Calculated properties

Calculations on the aqueous cleavage of the Al-N bond of Al(OH)F(H2O)-NHAl(OH)2(H2O) (a cluster model of AlN) by HF (3 further explicit waters, etchant at 1 mol/L, a path on which the metal first binds the new group) with r²SCAN-D4/SMD//B3LYP-D4 (remark: this method missed its lab check; the metal has fewer neighbors than in many solids, so may react far more easily than its film; the metal may hold too few waters; ωB97M-V's barriers on metals are below measured ones; forms with a further bridge, which can be much lower, were left out) yield a Gibbs energy barrier at 25 °C (largest rise from the reactants or any minimum reached first) of 50.2 kJ/mol and a log10 of the Eyring rate per bond in s⁻¹ (25 °C, 1 mol/L of etchant) of 4.0.
With HSE06 ΔSCF, we obtain for a Si atom (bonded to 2 O at 1.62 to 1.63 Å and 2 N at 1.67 to 1.92 Å; 2.5 Å from the defect's centre; 1.7 Å into the amorphous SiO2 from the interface at the Si face (0001) of 4H-SiC) at an O vacancy (charge +2; 3.9 Å into the amorphous SiO2 from the interface at the Si face (0001) of 4H-SiC) in a stack of nitrided 4H-SiC/SiO₂ stack with (0001) and (000-1) interfaces (remark: atoms' shifts narrowly missed their lab check; one small model of the interface; the frozen core made Si's shifts 12% too large in test molecules; not converged with the cell's size) a core-level Si 2p binding-energy shift (relative to the same atom without the defect) of 1.32 eV.
Calculations on Sn on Si's site near the interface of pseudomorphic Si0.75Ge0.25 on Si(001) (2.0 Å into the Si from interface 1, at a site bonded to 4 Si, Fermi level at the VBM of Si0.75Ge0.25, against grey Sn and Si) with r2SCAN meta-GGA (remark: one site in one model; not checked against measurements) yield a formation energy (charge 0) of 0.61 eV.
With RPBE//r²SCAN+rVV10, we obtain for the removal of one surface atom as WF(g) on initially bare W(100), after adsorbing 10.0 F per nm² (0.80 nm² cell) (remark: not checked against measurements; an upper bound; r2SCAN+rVV10's magnetism here may be an artefact) a removal energy (at the easiest site found, with any ligands taken from the surface) of 7.43 eV.
With HSE06 on r²SCAN geometries, we obtain for Sn-substituted BP (F-43m, B-site dopant fraction 6.25%, dopant concentration 2.7×10²¹ cm⁻³) (periodic array of neutral dopants, at the undoped r2SCAN lattice, no spin-orbit coupling) (remark: not checked against measurements) a band velocity relative to the undoped band's (corrected for the array's band folding, at the Fermi surface) of 1.01, a spectral weight kept by the unfolded band (at the Fermi surface) of 82 %, a share of the band on Sn (at the Fermi surface) of 9.9 % and a share of the band on the replaced atom before doping (at the Fermi surface) of 2.4 %.
Calculations on the gas-phase ion-pair formation e⁻ + BMe2(NEt2) → BMe(NEt2)⁺ + CH3⁻ + e⁻ with CCSD(T)//ωB97X-D3(BJ) (remark: not checked against measurements) yield a thermochemical threshold energy at 0 K of 9.75 eV.
With PBE0-D3(BJ)//ωB97X-D3(BJ), we obtain for the gas-phase dissociative electron attachment e⁻ + Hf(NMe2)3(SMe) → Hf(NMe2)3 + SMe⁻ (remark: not checked against measurements) a thermochemical threshold energy at 0 K of 2.33 eV.
With HSE06 hybrid DFT, we obtain for silicon replacing boron next to carbon replacing boron (SiB–CB) in h-boron nitride [P6₃/mmc] (at the measured lattice, charge +1, spin 1/2, about C1 symmetry, nucleus: C with 3 N at 1.34 to 1.38 Å, part of the defect, 2.66 Å from the atom with the most spin) a principal ¹³C hyperfine value (smallest in size) of -0.45 MHz, a principal ¹³C hyperfine value (middle in size) of -1.97 MHz, a principal ¹³C hyperfine value (largest in size) of 9.74 MHz and a core-polarization part of the isotropic ¹³C hyperfine coupling of -4.51 MHz.
With r²SCAN with semicore states, we obtain for an In atom (bonded to 5 O at 2.07 to 2.14 Å) in In-Ga-Zn oxide (amorphous, 5:1:6 metal atomic ratio) (defect-free, quenched sample 5) (remark: such values missed their lab check, which had only other elements; a learned potential made the glass) a quadrupole coupling C_Q of ¹¹⁵In of 187 MHz.
Calculations on interstitial oxygen next to hafnium replacing aluminum (Oᵢ–Hf_Al) in alpha-alumina (charge -1) with r2SCAN meta-GGA (remark: such values missed their lab check) yield an initial-state O 1s binding-energy shift from the perfect crystal (one atom 1.0 Å from the defect's centre) of -1.56 eV, an initial-state O 1s binding-energy shift from the perfect crystal (one atom 1.8 Å from the defect's centre) of -1.77 eV, an initial-state O 1s binding-energy shift from the perfect crystal (mean over 2 atoms 2.2 Å from the defect's centre) of -0.13 eV, an initial-state O 1s binding-energy shift from the perfect crystal (one atom 2.8 Å from the defect's centre, the 4th highest in value of 4 sorts there) of -1.53 eV, an initial-state O 1s binding-energy shift from the perfect crystal (one atom 2.8 Å from the defect's centre, the 3rd highest in value of 4 sorts there) of -1.03 eV and an initial-state O 1s binding-energy shift from the perfect crystal (one atom 2.8 Å from the defect's centre, the 2nd highest in value of 4 sorts there) of -0.19 eV.
Calculations on Ga–N bond cleavage in Ga(OH)₂(H₂O)-NHGa(OH)₂(H₂O) (a cluster model of GaN) by F⁻ in aqueous solution (3 further explicit waters, etchant at 1 mol/L, a path on which the metal first binds the new group) with ωB97M-V/C-PCM//B3LYP-D4 (remark: this method missed its lab check; includes the metal's uptake of water; the metal may hold too few waters; forms with a further bridge, which can be much lower, were left out) yield a Gibbs energy of the first transition state relative to the separated reactants (Ga-F forms, 25 °C) of 8.2 kJ/mol.
With r2SCAN meta-GGA, we obtain for an In atom (bonded to 4 O; to 6 O without the defect; 2.56 Å from the defect) at an O vacancy (charge +2; the missing O was bonded to 3 In and 1 Ga; nearest metals Ga at 2.3 Å, In at 2.6 Å, In at 2.6 Å, In at 2.6 Å and Zn at 2.7 Å) in amorphous In-Ga-Zn oxide (In:Ga:Zn = 4:1:1) (remark: not checked against measurements; a learned potential made the glass; without the cell's charged background, about 0.2 eV higher per unit of positive charge; with the core hole its sign may differ) an initial-state In 1s binding-energy shift (relative to its element's mean in the defect-free film) of 0.02 eV and an initial-state In 1s binding-energy shift (relative to the same atom without the defect) of 0.35 eV.
With ωB97M(2) with measured sublimation enthalpies and rev-vdW-DF2's formation energy of the solid, we obtain for the reaction of gaseous Ni(PF₃)₄ with 2 SiH₃N(CH₃)₂(g) to give solid NiSi₂, 2 HN(CH₃)₂(g), 4 PF₃(g) and 2 H₂(g) (remark: the same calculation in ωB97M-V missed its lab check) a reaction enthalpy at 298 K of 3.00 eV.
Calculations on a single Au adatom on Ta(100) with DFT (PBEsol) (remark: the same calculation in r2SCAN+rVV10 missed its lab check on barriers) yield a hopping diffusion barrier in the easiest direction of 0.637 eV.
With RPBE//rev-vdW-DF2, we obtain for the reaction Sc(Me-amd)Cp2* → Sc(Me-amd)(Cp)* + (Cp)* on Al/Sc-terminated Al3Sc(111) precovered with 10.3 Sc per nm² (2.03 nm² cell, Me-amd: N,N'-dimethylacetamidinate) (remark: the path may rise further; only an estimate, as no saddle converged) an energy of the transition state relative to the gas-phase reactant of -1.25 eV.
Calculations on interstitial O near the interface of Al2O3 on Ga-terminated GaAs(001) (0.5 Å into the GaAs from interface 2, the lower cation-terminated (001) face of GaAs against Al2O3, bonded to 1 As + 1 Ga at charge 0, bonded to 1 Al + 2 Ga at charge -2) with HSE06 hybrid DFT (remark: one site in one model; its depth differs with its charge) yield a net spin moment (charge state -2) of 0.00 μB, a length of the O atom's shortest bond, to Al (charge state -2) of 1.790 Å and an intrinsic atomic orbital (IAO) charge of the O atom (charge state -2) of -0.85 e.
Calculations on a hydrogen interstitial defect next to aluminum replacing germanium (Hᵢ–Al_Ge) in quartz-type germanium dioxide (charge +1, spin 1/2, about C1 symmetry, nucleus: Al with 4 O at 1.69 to 1.82 Å, part of the defect, 1.82 Å from the atom with the most spin) with r²SCAN on HSE06 geometries (remark: HSE06, which gave the structure, may spread the hole too far; the isotropic part lacks core polarization) yield an isotropic ²⁷Al hyperfine coupling a of -30.6 MHz and an axial ²⁷Al hyperfine coupling b (A∥ = a + 2b) of 0.59 MHz.
With HSE06 hybrid DFT, we obtain for Y on In's site in InAlP2 [P-4m2] (with the pure elements as reservoirs) (remark: a hybrid suits this metal reservoir poorly; not checked against measurements) a formation energy with Fermi level in mid gap of -1.19 eV, a most stable charge with Fermi level in mid gap of 0.00 e and a formation energy with Fermi level at valence band top (charge 0) of -1.19 eV.
With HISS, we obtain for interstitial H in amorphous Sn-Zn oxide (Sn:Zn = 1:2) (Fermi level at the conduction band minimum, against ½H2) (remark: a learned potential made the glass; not checked against measurements) a standard deviation over samples of the formation energy at the most stable site (charge +1) of 0.22 eV and a standard deviation over samples of the formation energy at the most stable site (charge -1, counting only the hydride at -1) of 0.23 eV.
With r²SCAN on HSE06 geometries, we obtain for substitutional sulfur next to substitutional germanium (SSi–GeSi) in diamond cubic silicon (charge +1, spin 1/2, about C3v symmetry, nucleus: Si with 4 Si at 2.35 to 2.36 Å, 3.65 Å from the atom with the most spin, mean of 3 alike) (remark: the isotropic part lacks core polarization) an isotropic ²⁹Si hyperfine coupling a of -24.1 MHz and an axial ²⁹Si hyperfine coupling b (A∥ = a + 2b) of -1.70 MHz.
With LDA on r²SCAN+rVV10 geometries, we obtain for a free-standing α-Ga₂O₃(101̄0) thin film (corundum, R3̄c, 10 cation layers) (indexed on a 5.0 × 5.0 × 13.4 Å cell, with 7 H2O taken up on each face per 67 Å² cell) (remark: the same calculation in r2SCAN+rVV10 missed its lab check) a surface energy (mean of both faces, relative to the crystal and free H2O at 0 K) of -1.04 J/m2 and an energy change from the bare film (per H2O taken up, negative if favorable) of -1.735 eV.
With r2SCAN meta-GGA, we obtain for an In atom (bonded to 6 O; 3.65 Å from the defect) at an O vacancy (charge 0; the missing O was bonded to 3 Ga; nearest metals Ga at 1.6 Å, Ga at 2.5 Å, Zn at 2.6 Å, Ga at 2.6 Å and Ga at 3.3 Å) in amorphous In-Ga-Zn oxide (In:Ga:Zn = 1:3:2) (remark: not checked against measurements; a learned potential made the glass; with the core hole its sign may differ) an initial-state In 1s binding-energy shift (relative to its element's mean in the defect-free film) of 0.11 eV and an initial-state In 1s binding-energy shift (relative to the same atom without the defect) of -0.16 eV.
Calculations on a surface Hf atom (bonded to 6 O, and to N of the adsorbate; 0.8 Å below the adsorbate-free surface's top heavy atom; one of 2 alike) beside intact adsorbed Ta(NMe2)5 on pristine (1̄11) facet of m-HfO₂ (coverage 0.76 per nm²) with r²SCAN on r²SCAN+rVV10 geometries (remark: partly dissociated, with a bond stretched by over 18%) yield a Bader charge of Hf (ground state) of 2.65 e, a Bader charge of Hf (with the core hole, counting its charge) of 2.77 e and a range of the initial-state Hf 4f7/2 shifts over the like atoms (highest less lowest) of 0.05 eV.
With collision-limit rate theory on PBE0-D3(BJ)//ωB97X-D3(BJ), we obtain for the vapor-phase conversion of Ti(CH₃)Cl₃ and AlH(CH₃)₂ into TiH(CH₃)Cl₂ and Al(CH₃)₂Cl by exchange of ligands (remark: not checked against measurements; no saddle was found, and the real rate may be far lower) a log10 of an upper bound on the rate constant in cm³ molecule⁻¹ s⁻¹ (100 °C, high-pressure limit) of -11.5, a log10 of an upper bound on the rate constant in cm³ molecule⁻¹ s⁻¹ (200 °C, high-pressure limit) of -10.9, a log10 of an upper bound on the rate constant in cm³ molecule⁻¹ s⁻¹ (300 °C, high-pressure limit) of -10.5 and a log10 of an upper bound on the rate constant in cm³ molecule⁻¹ s⁻¹ (400 °C, high-pressure limit) of -10.2.
Calculations on gaseous CoClBr2 (name: dibromochlorocobalt) with binary-encounter-Bethe (BEB) theory on G0W0 levels//ωB97X-D3(BJ) (remark: not checked against measurements) yield a total electron-impact ionization cross section at 100 eV of 13.9 Å², a total electron-impact ionization cross section at 200 eV of 11.1 Å², a total electron-impact ionization cross section at 500 eV of 6.68 Å² and a total electron-impact ionization cross section at 1000 eV of 4.10 Å².
Calculations on a-Cr₃Si (melt-quenched, begun with parallel moments, atoms at rest, two spin channels in parallel) with r²SCAN + Kubo-Greenwood on PBEsol geometries (remark: the same calculation in PBEsol missed its lab check on glasses; spin mixing could raise it; from only one cell; some moments ended antiparallel, which may not be the lowest order; this functional tends to overestimate metals' moments; a learned potential made the glass) yield a residual resistivity of 176 μΩ cm.
With RPBE//r²SCAN+rVV10, we obtain for the reaction N-H* + SiH2(NMe2)2 → N-SiH2(NMe2)* + HNMe2 (first ligand exchange) on β-Si3N4(0001) with 6.0 NH2 and 6.0 NH per nm² (1.50 nm² cell) (remark: r2SCAN+rVV10 missed its lab check on barriers; a higher saddle may lie on the way) an activation barrier (from the adsorbed state) of 1.39 eV, a transition-state energy (relative to the separated reactants) of 1.85 eV, a reverse barrier (from the adsorbed products) of 1.55 eV and an overall barrier (largest rise from any state to a later one, desorption included) of 1.85 eV.
With HSE06 at r²SCAN's lattice, we obtain for zinc replacing gallium next to silicon replacing indium (ZnGa–SiIn) in CuAu-I ordered In₀.₅Ga₀.₅As [P4̄m2] (In and Ga in alternate (001) planes (the real alloy is mostly random), charge 0, C1 symmetry, local vibrational mode: the 3rd highest of 3) a harmonic wavenumber (64-site cell, one k-point) of 357 cm-1.
With r2SCAN meta-GGA, we obtain for GaSb (gallium antimonide) [F4̄3m] (under a constant hydrostatic tension of 2 GPa, in shear on (111) along [11-2], other stresses relaxed, stress and strain counted from the hydrostatic state) (remark: on a k-mesh that may miss the band edges) a computed band gap (at 0% shear strain) of 0.00 eV, a computed band gap (at 1.4% shear strain) of 0.00 eV, a computed band gap (at 3.5% shear strain) of 0.00 eV, a computed band gap (at 7% shear strain) of 0.17 eV, a computed band gap (at 10.5% shear strain) of 0.19 eV and a computed band gap (at 14% shear strain) of 0.00 eV.
Calculations on scandium replacing aluminum next to carbon replacing nitrogen (ScAl–CN) in wurtzite aluminum nitride [P6₃mc] (charge 0, spin 1/2, about C3v symmetry, nucleus: Sc with 3 N at 2.04 to 2.05 Å and 1 C at 2.12 Å, part of the defect, 2.12 Å from the atom with the most spin) with DD-PBE0 on HSE06 geometries yield a net spin on the atom (in its Voronoi cell) of 0.136 electrons.
Calculations on indium replacing gallium next to iron replacing gallium (InGa–FeGa) in wurtzite gallium nitride (net spin 4 μB at charge +1 and 5 μB at charge 0) with HSE06 hybrid DFT yield a mass-weighted displacement ΔQ between the charge states (+1/0) of 1.03 amu^½ Å and a largest displacement of an atom between the charge states (+1/0) of 0.08 Å.
With r2SCAN meta-GGA, we obtain for iron diffusion by exchange with a vacancy in MoP (molybdenum phosphide) [P6̄m2] (on Mo's site, paired with a vacancy of Mo) a Bader charge of Fe (in the lowest state) of 0.62 e, a magnetic moment of Fe (in the lowest state) of 2.26 μB, a relaxation volume (in the lowest state) of -5.1 Å³ and a shortest Fe-P distance (in the lowest state) of 2.40 Å.